Crystal; System; Method; Remark; O 1s binding energy shift without final-state effects, relative to the O average in the defect-free film [eV]; Initial-state chemical shift of the O 1s XPS binding energy from the same atom's defect-free value [eV]
amorphous oxide of Ga and Zn in the atomic ratio 1:1; "O atom (bonded to 2 Ga and 1 Zn; 3.17 Å from the defect) at interstitial H (charge -1; as H on metal; nearest metals Zn at 1.6 Å, Ga at 2.1 Å, Ga at 2.4 Å, Zn at 3.0 Å and Zn at 3.1 Å)"; r²SCAN; "not checked against measurements; a learned potential made the glass; usually not the lowest form at this charge; without the cell's charged background, about 0.2 eV higher per unit of positive charge; with the core hole its sign may differ"; -0.07; -0.04
amorphous In-Zn oxide (In:Zn = 5:1); "O atom (bonded to 4 In; 2.88 Å from the defect) at an O vacancy holding one H (charge +1; as H on metal; the missing O was bonded to 4 In; nearest metals In at 2.0 Å, In at 2.4 Å, In at 2.5 Å, In at 2.7 Å and Zn at 3.1 Å)"; r²SCAN; "not checked against measurements; a learned potential made the glass; without the cell's charged background, about 0.2 eV higher per unit of positive charge; with the core hole its sign may differ"; 0.27; 0.15